Compound & Functional & Remark & Thermochemical onset at 0 K [eV] \\
\hline
the gas-phase dissociative ionization e⁻ + SiH(NEt2)2 → SiH(NEt2)⁺ + NEt2 + 2 e⁻ & B2GP-PLYP-D3(BJ)//ωB97X-D3(BJ) & not checked against measurements & 9.91 \\
gas-phase dissociative electron attachment e⁻ + WOF4(NHMe2) → WF4(NHMe2)⁻ (as loosely held pieces) + O & PBE0-D3(BJ)//ωB97X-D3(BJ) & not checked against measurements; a ground state's spin is unsure & 6.12 \\
gas-phase electron-impact dissociative ionization e + B(CF$_{3}$)Cl$_{2}$ → BCl$_{2}$⁺ + CF$_{3}$ + 2e & CCSD(T)//ωB97X-D3(BJ) & not checked against measurements & 11.65 \\
fragmentation of an isolated HfCl$_{4}$(OH$_{2}$) molecule into HfCl$_{4}$⁻ and H$_{2}$O upon electron attachment & PBE0-D3(BJ)//ωB97X-D3(BJ) & not checked against measurements & -0.53 \\
the gas-phase dissociative ionization e⁻ + Sn(NEtMe)4 → Sn(NEtMe)3 + NEtMe⁺ (rearranged) + 2 e⁻ & ωB97M-V//ωB97X-D3(BJ) & not checked against measurements & 7.68 \\
gas-phase dissociative ionization e⁻ + GeF4(NHMe2) → GeF3(NHMe2)⁺ + F + 2 e⁻ & r2SCAN-D4//ωB97X-D3(BJ) & not checked against measurements & 11.84 \\
gas-phase dissociative ionization e⁻ + GeCl2(NHMe2) → GeCl2 + HNMe2⁺ + 2 e⁻ & B2GP-PLYP-D3(BJ)//ωB97X-D3(BJ) & not checked against measurements & 9.38 \\
gas-phase ion-pair formation e⁻ + Ru(allyl)Cl(CO)2 → Ru(allyl)Cl(CO)⁻ + CO⁺ + e⁻ & PBE0-D3(BJ)//ωB97X-D3(BJ) & not checked against measurements & 13.56 \\
fragmentation of an isolated BCl(OH) molecule into BCl⁻ and OH upon electron attachment & B2GP-PLYP-D3(BJ)//ωB97X-D3(BJ) & not checked against measurements & 4.77 \\
GaI$_{3}$⁺ + GaI$_{3}$⁻ ion-pair channel in electron collisions with gas-phase [GaI$_{3}$]2 & r2SCAN-D4//ωB97X-D3(BJ) & not checked against measurements & 7.65 \\
the gas-phase dissociative ionization e⁻ + WOS2 → WS2 + O⁺ + 2 e⁻ & PBE0-D3(BJ)//ωB97X-D3(BJ) & not checked against measurements; a ground state's spin is unsure & 20.18 \\
gas-phase dissociative ionization e⁻ + TaO(OMe) → Ta(OMe) + O⁺ + 2 e⁻ & PBE0-D3(BJ)//ωB97X-D3(BJ) & not checked against measurements & 21.90 \\